First-principles data

With r2SCAN+rVV10, we obtain for a surface N atom (bonded to H and Si, and to C of the adsorbate; accepting an H bond from N, donating an H bond to N; level with the adsorbate-free surface's top heavy atom) beside reacted CH2 (turned into CH3 (with H from the slab, on N)) on NH2/NH-terminated β-Si3N4(0001) with 6.0 NH2 nm⁻² and 6.0 NH nm⁻² (adsorption density 0.67 nm⁻²) (remark: other products may be lower) an internuclear distance of the nitrogen-hydrogen bond of 1.01 angstrom, an internuclear distance of the nitrogen-silicon bond of 1.73 angstrom, an interatomic distance of the N-C bond (substrate to adsorbate) of 1.46 angstrom, a r(H···A) as hydrogen-bond acceptor from N–H of 2.27 angstrom and a d(H···N) of the donated H-bond of 2.09 angstrom. Calculations on an N atom (in C2H7N, which has no bond to the surface; bonded to H and 2 C) of reacted Sn(NMe2)4 (split into C6H20N3Sn (with H2 from the slab, with no bond to the surface) and C2H7N (with H from the slab, with no bond to the surface)) on (111) surface of TiN with a full oxygen overlayer where the next nitrogen layer would lie and hydrogen on every third oxygen atom (adsorption density 1.08 nm⁻²) with r2SCAN+rVV10 (remark: an idealized termination; other products may be lower) yield an internuclear distance of the nitrogen-hydrogen bond of 1.02 angstrom, a shortest N-C bond distance of 1.45 angstrom, a longest N-C bond distance of 1.46 angstrom and a z − z(top heavy atom of the adsorbate-free surface) of 2.7 angstrom. With r2SCAN+rVV10, we obtain for a surface N atom (bonded to H and Al, and to Hf of the adsorbate; accepting an H bond from N, donating an H bond to N; level with the adsorbate-free surface's top heavy atom) beside the adsorbed product of the step N-H* + HfCl4 → N-HfCl3* + HCl on AlN(10-10), with one NH2 on each top Al and one H on each top N (coverage 1.08 per nm²) (remark: the product may have lower forms) an internuclear distance of the nitrogen-hydrogen bond of 1.03 angstrom, an internuclear distance of the nitrogen-aluminum bond of 1.83 angstrom, an interatomic distance of the N-Hf bond (substrate to adsorbate) of 1.95 angstrom, a r(H···A) as hydrogen-bond acceptor from N–H of 2.23 angstrom and a d(H···N) of the donated H-bond of 2.04 angstrom. With r2SCAN+rVV10, we obtain for an N atom (in C2H7AlN; bonded to 2 H and Al; accepting an H bond from O) of the adsorbed product of the step O-AlEt2* + NH3 → O-AlEt(NH2)* + C2H6 (earlier: AlEt3 monomer binds at O-H and loses Et as C2H6) on SiO2(101) (α-cristobalite, single SiOH: 4.9 nm⁻²) (adsorption density 0.61 nm⁻²) (remark: the product may have lower forms) an internuclear distance of the nitrogen-hydrogen bond of 1.01 angstrom, an internuclear distance of the nitrogen-aluminum bond of 1.85 angstrom, a r(H···A) as hydrogen-bond acceptor from O–H of 1.62 angstrom and a z − z(top heavy atom of the adsorbate-free surface) of 1.3 angstrom. Calculations on an N atom (in NH2; bonded to 2 H, and to 2 Ru of the surface) of the adsorbed product of the step NH3 → NH2* + H* (NH3 dissociates at a bond to H) on Ru(0001)-(2×2) with 0.25 ML of O in hcp sites (adsorption density 0.99 nm⁻²) with r2SCAN+rVV10 (remark: the product may have lower forms) yield an internuclear distance of the nitrogen-hydrogen bond of 1.02 angstrom, a closest N–Ru contact distance to the surface of 2.07 angstrom, a longest N–Ru(surf) bond length of 2.14 angstrom and a z − z(top heavy atom of the adsorbate-free surface) of 0.6 angstrom. With r2SCAN+rVV10, we obtain for an N atom (in C8H25HfN4; bonded to H, 2 C and Hf; donating an H bond to O) of reacted Hf(NMe2)4 (turned into C8H25HfN4 (with H from the slab, on Hf and O)) on hydroxylated monoclinic HfO2(001) surface (7.6 bridging OH/nm²) (adsorption density 0.95 nm⁻²) (remark: other products may be lower) an internuclear distance of the nitrogen-hydrogen bond of 1.04 angstrom, an internuclear distance of the nitrogen-carbon bond of 1.47 angstrom, an internuclear distance of the nitrogen-hafnium bond of 2.35 angstrom, a d(H···O) of the donated H-bond of 1.67 angstrom and a z − z(top heavy atom of the adsorbate-free surface) of 1.9 angstrom. Calculations on a surface N atom (bonded to 2 H and Si, and to Zr of the adsorbate; 0.1 Å above the adsorbate-free surface's top heavy atom; one of 2 alike) beside intact adsorbed ZrCl4 on Si(100)-2×1 surface saturated with H–Si–Si–NH2 dimers, all oriented the same way within a row (adsorption density 0.85 nm⁻²) with r2SCAN+rVV10 yield an internuclear distance of the nitrogen-hydrogen bond of 1.02 angstrom, an internuclear distance of the nitrogen-silicon bond of 1.80 angstrom and an interatomic distance of the N-Zr bond (substrate to adsorbate) of 2.44 angstrom. With r2SCAN+rVV10, we obtain for an N atom (bonded to H, N and C; donating an H bond to O) of intact adsorbed benzotriazole on Ir(111), with a quarter layer of O in fcc hollows (2×2) (coverage 0.98 per nm²) an internuclear distance of the nitrogen-hydrogen bond of 1.03 angstrom, a d_N-N of 1.35 angstrom, an internuclear distance of the nitrogen-carbon bond of 1.35 angstrom, a d(H···O) of the donated H-bond of 1.73 angstrom and a z − z(top heavy atom of the adsorbate-free surface) of 1.7 angstrom.